First-principles data

Task: estimate the TM result for In3Te4 (R-3m).
Answer: DOS near E_F (about ±0.4 eV) 0.242 states/eV per atom

Task: estimate the HSE06 hybrid DFT result for a neutral Sc-site vacancy in ScCu5 (F-43m) (simulation box of 48 atoms).
Answer: DOS near E_F (about ±0.4 eV) 0.420 states/eV per atom

Q: What does MS-PBEl give for a neutral C interstitial defect in RuAl12 (Im-3) (simulation box of 26 atoms)?
A: The DOS near E_F (about ±0.4 eV) is 0.309 states/eV per atom.

Task: estimate the r2SCAN meta-GGA result for Mo replacing Mn (site 1 of 3) in MnGa (R-3m) (1 out of 13) (remark: doubtful).
Answer: DOS near E_F (about ±0.4 eV) 0.589 states/eV per atom, spin polarization near E_F -31.84 %, total magnetic moment per cell 36.14 μB and maximum local spin moment 3.367 μB